DFT results

According to r2SCAN+D3(BJ), the (001) surface of Li9Al4 in C2/m (10.3 Å film) has a density of states within about 0.2 eV of the Fermi level of 0.274 states/eV per atom. At the r²SCAN level, the (101̄0) facet of AlCNb₂ MAX phase in P6₃/mmc (8.0 Å film) shows a density of states within about 0.2 eV of the Fermi level of 0.595 states/eV per atom. At the PBE level, the (101̄0) facet of rhombohedral CNNb₂ in R3̄m (3.6 Å film) shows a density of states within about 0.2 eV of the Fermi level of 0.488 states/eV per atom. According to r²SCAN, a (110) film of InSb (about 12 Å thick, with N for the outermost Sb) (remark: doubtful) has a density of states within about 0.2 eV of the Fermi level of 0.396 states/eV per atom. According to PBE, the (112̄0) facet of hexagonal AsCuNa in P6₃/mmc (4.1 Å film) has a density of states within about 0.2 eV of the Fermi level of 0.916 states/eV per atom. According to PBEsol, the (110) surface of TiNi2Al in Fm-3m (8.3 Å film) has a density of states within about 0.2 eV of the Fermi level of 0.739 states/eV per atom. At the PBE level, the (001) facet of monoclinic NiPdSi₂ in P2₁ (13.9 Å film) shows a density of states within about 0.2 eV of the Fermi level of 0.407 states/eV per atom. At the PBEsol level, the (101) facet of tetragonal PtSi₄ in P4/nbm (5.4 Å film) (remark: doubtful) shows a density of states within about 0.2 eV of the Fermi level of 0.366 states/eV per atom. According to PBE, the (101) facet of tetragonal CoIrSi₄ in P4/mmm (9.6 Å film) (remark: doubtful: the cell's symmetry or starting geometry may have kept it from a lower structure) has a density of states within about 0.2 eV of the Fermi level of 0.505 states/eV per atom. At the r²SCAN level, tetragonal B₂CLuNi₂ in I4/mmm shows a density of states within about 0.2 eV of the Fermi level of 0.474 states/eV per atom. According to PBE, the (001) facet of ferrite (Fe) (21.2 Å film) has a density of states within about 0.2 eV of the Fermi level of 1.087 states/eV per atom, a spin polarisation near the Fermi level of 15.57 % and a largest spin moment on one atom of 2.938 μB. According to LDA, rhombohedral Br₃Ti in R3̄ has a density of states within about 0.2 eV of the Fermi level of 0.731 states/eV per atom, a spin polarisation near the Fermi level of 96.79 % and a largest spin moment on one atom of 0.851 μB. At the PBE level, the (11-20) surface of RuIr in R-3m (4.1 Å film) shows a density of states within about 0.2 eV of the Fermi level of 1.195 states/eV per atom. According to PBE, the (010) facet of orthorhombic AsCs₂PZr in Immm (5.3 Å film) has a density of states within about 0.2 eV of the Fermi level of 0.955 states/eV per atom. At the PBE level, the (111) facet of cubic Al₃Cu in Pm3̄m (6.7 Å film) shows a density of states within about 0.2 eV of the Fermi level of 0.406 states/eV per atom. At the PBE+D3(BJ) level, a sheet of monoclinic S₄SnTa in P2/m (2 layers) shows a density of states within about 0.2 eV of the Fermi level of 0.405 states/eV per atom. At the r²SCAN level, C11b NbSi₂ in I4/mmm shows a density of states within about 0.2 eV of the Fermi level of 0.288 states/eV per atom and a mean Fermi velocity of 7.233 10⁵ m/s. According to rev-vdW-DF2, a sheet of CrMnP2S6 in C2 (2 layers) has a density of states within about 0.2 eV of the Fermi level of 0.223 states/eV per atom, a spin polarisation near the Fermi level of -93.17 % and a largest spin moment on one atom of 3.938 μB. At the LDA level, the (110) facet of fcc Al (9.9 Å film) shows a density of states within about 0.2 eV of the Fermi level of 0.517 states/eV per atom. According to r²SCAN, the (010) facet of orthorhombic N₃Nb₂Ti in Cmcm (7.6 Å film) has a density of states within about 0.2 eV of the Fermi level of 0.443 states/eV per atom. At the PBEsol level, the (101̄0) facet of ε-NTa in P6̄2m (16.4 Å film) shows a density of states within about 0.2 eV of the Fermi level of 0.235 states/eV per atom. According to revPBE, the (100) surface of LiFeAs in P4/nmm (3.8 Å film) has a density of states within about 0.2 eV of the Fermi level of 0.584 states/eV per atom, a spin polarisation near the Fermi level of 27.99 % and a largest spin moment on one atom of 2.361 μB. According to LDA, the (100) surface of CoPtGeSi in P21 (9.5 Å film) (remark: doubtful: the k-mesh, or the interpolation on it, may be too coarse) has a density of states within about 0.2 eV of the Fermi level of 0.520 states/eV per atom. According to PBE+D3(BJ), hexagonal Se₂Ta in P6₃/mmc has a density of states within about 0.2 eV of the Fermi level of 0.816 states/eV per atom.